DFT results

| Crystal | System | Theory | Remark | Result |
|---|---|---|---|---|
| rupture of the W–O linkage of WO₂(OH)-OWO₂OH (a molecular model of WO₃) in water on attack by HO₂⁻ (whose O–O linkage stays intact) | extra explicit waters: 3, etchant: 1 M, path: new group binds to the metal first | PBE0-D3(BJ)/SMD//B3LYP-D4 | this method missed its lab check; includes the metal's uptake of water; the metal may hold too few waters; forms with a further bridge, which can be much lower, were left out | Gibbs free energy of the intermediate (bond intact, new non-water ligand on the metal) relative to the separated reactants at 25 °C -97.7 kJ/mol; free energy of the second transition state (W–O bond breaking) relative to the isolated reactants at 25 °C -71.7 kJ/mol |
| Si-O bond scission in Si(OSiH₃)₂(CH₃)-OSiH₃ (low-k SiCOH cluster model) by aqueous HF₂⁻ in the presence of NH₄⁺ | 3 extra explicit H2O, [preassociated etchant] = 1 M, associative mechanism | ωB97M-V/C-PCM//B3LYP-D4 | this method missed its lab check | Gibbs energy of the addition intermediate at 25 °C measured from the isolated reactants 63.4 kJ/mol |